{"compound": "InCu₄Gd", "space_group": "F4̄3m", "method": "r2SCAN", "shear modulus μ [GPa]": 54, "modulus of elasticity in tension [GPa]": 141}
{"compound": "V₂Mg₃O₈", "space_group": "Cmce", "method": "r²SCAN+U", "shear modulus μ [GPa]": 71, "modulus of elasticity in tension [GPa]": 178}
{"compound": "Hf₃C₂Sb", "space_group": "P6₃/mmc", "method": "r2SCAN", "shear modulus μ [GPa]": 91, "modulus of elasticity in tension [GPa]": 233}
{"compound": "HfAsS", "space_group": "Immm", "method": "r²SCAN+rVV10", "shear modulus μ [GPa]": 78, "modulus of elasticity in tension [GPa]": 192}
{"compound": "Mn₂Na₃SbO₆", "space_group": "C2/m", "method": "r2SCAN", "shear modulus μ [GPa]": 57, "modulus of elasticity in tension [GPa]": 145}
{"compound": "HgBaO₂", "space_group": "R3̄m", "method": "r2SCAN", "shear modulus μ [GPa]": 11, "modulus of elasticity in tension [GPa]": 30}
{"compound": "L12 Cu₃Pd", "space_group": "Pm3̄m", "method": "r2SCAN", "shear modulus μ [GPa]": 52, "modulus of elasticity in tension [GPa]": 142}
{"compound": "Zr₂MgN₃", "space_group": "Pnma", "method": "r2SCAN", "shear modulus μ [GPa]": 168, "modulus of elasticity in tension [GPa]": 405}
{"compound": "GaZnAg₄", "space_group": "Pnma", "method": "r2SCAN", "shear modulus μ [GPa]": 37, "modulus of elasticity in tension [GPa]": 100}
{"compound": "In₇PdAg₈Te₈Se₈", "space_group": "C2", "method": "r²SCAN+rVV10", "shear modulus μ [GPa]": 11, "modulus of elasticity in tension [GPa]": 31}
{"compound": "ZnNiY₂", "space_group": "Fm3̄m", "method": "r2SCAN", "shear modulus μ [GPa]": 35, "modulus of elasticity in tension [GPa]": 91}
{"compound": "Pt₅Si₂", "space_group": "C2/c", "method": "r2SCAN", "shear modulus μ [GPa]": 33, "modulus of elasticity in tension [GPa]": 94}
{"compound": "CuFeTa₄", "space_group": "P4/mcc", "method": "r2SCAN", "shear modulus μ [GPa]": 79, "modulus of elasticity in tension [GPa]": 211}
{"compound": "Fe₃Sr₈N₈", "space_group": "C2/m", "method": "r2SCAN", "shear modulus μ [GPa]": 36, "modulus of elasticity in tension [GPa]": 92}
{"compound": "InSbSe3", "space_group": "Pnma", "method": "r²SCAN+rVV10", "shear modulus μ [GPa]": 14, "modulus of elasticity in tension [GPa]": 37}
{"compound": "InPt₃Mg₂", "space_group": "Cmmm", "method": "r2SCAN", "shear modulus μ [GPa]": 70, "modulus of elasticity in tension [GPa]": 183}